Calculated properties

We ran r2SCAN+D3(BJ) on Ag_Hf in 1T-HfTe₂ (1 in 9) and found that its cell length a is 3.974 Å, its lattice parameter c is 6.626 Å, its mean dopant–neighbour distance over the 6 closest atoms is 2.938 Å and its atomic volume change ΔΩ/Ω_0 is -2.007 %.

When Sb substituting for Se (site 4 of 4) in HfZr2TaSe8 (C2/m) (1 in 16) is calculated with r2SCAN+D3(BJ) (remark: doubtful), the substitutional energy is 2.54 eV.

We ran vdW-DF on the (001) facet of Lu₂TiO₅ (#63) (5.1 Å film) and found that its electron affinity (EA) is 1.65 eV.

When the (110) facet of Ir₄Zn₅ (#139) (11.2 Å film) is calculated with HSEsol (remark: doubtful: it includes the strain energy of another functional's geometry), the specific surface energy is 2.71 J m⁻².

We ran SevenNet-l3i5 (machine-learned potential) on Na₆H₂Cl₃F (#8) and found that its compression modulus is 22 GPa.

We ran DFT-PBEsol on the (010) surface of NaNiO2 (Pmmn) (9.0 Å film) and found that its specific surface energy is 0.17 J m⁻².

When HoPdBi (F-43m) is calculated with BEEF-vdW, the mean density of states in a window of roughly ±0.2 eV centred on E_F is 2.654 states/eV per atom, the average Fermi velocity is 0.899 10⁵ m/s, the DOS spin polarization near E_F is -83.40 % and the largest atomic spin magnetic moment is 3.453 Bohr magnetons.

When a neutral Ni vacancy (10-fold site) in YFe4Ni8 (C2/m) (26-atom cell) is calculated with DFT-HSE06, the mean density of states in a window of roughly ±0.4 eV centred on E_F is 0.232 states/eV per atom, the DOS spin polarization near E_F is 5.06 %, the net magnetic moment of the simulation cell (spin only) is 34.56 Bohr magnetons and the largest atomic spin magnetic moment is 3.294 Bohr magnetons.

When Ga_Cu in stannite-type Cu₂ZnSnSe₄ (1 in 10) is calculated with DFT-PBEsol, the calculated energy separation between the highest filled and lowest empty states is 0.000 eV and the calculated width of the largest electronic gap close to E_F is 0.371 eV. In the lab, undoped Cu2ZnSnSe4 (I-4) shows a band gap of 1.05 eV (single crystal, electrolyte electroreflectance).

When NaLa₂TlS₄ (#10) is calculated with PET-OMat-S (machine-learned potential), the compression modulus is 39 GPa.

We ran DFT-PBEsol on the (101) facet of V₈W (#139) (5.7 Å film) and found that its mean density of states in a window of roughly ±0.2 eV centred on E_F is 1.480 states/eV per atom.

We ran r2SCAN+SOC on V_Ag× in AgCu₂Al₄ (#166) (28-atom cell) and found that its mean density of states in a window of roughly ±0.4 eV centred on E_F is 0.273 states/eV per atom.

We ran optB88-vdW on a neutral Pt interstitial in La2ScPt3Si4 (P-4m2) (30-atom cell, from the pure elements) (remark: doubtful: it includes the strain energy of another functional's geometry) and found that its ΔE_f is 1.50 eV.

When Gd_Al× in GdAlO₃ (#167) (40-atom cell) is calculated with PBEsol+SOC (remark: doubtful), the net magnetic moment of the simulation cell (spin only) is 62.59 Bohr magnetons, the largest atomic spin magnetic moment is 6.743 Bohr magnetons and the maximum on-site orbital magnetic moment (absolute value) is 0.017 Bohr magnetons.

We ran DFT-PBEsol on the (100) facet of Ti₂Zn₅Si (#55) (8.2 Å film) and found that its specific surface energy is 2.05 J m⁻².

We ran vdW-DF-cx on V_Y× in CaY₂Ag₆ (#191) (27-atom cell) and found that its mean density of states in a window of roughly ±0.4 eV centred on E_F is 0.546 states/eV per atom.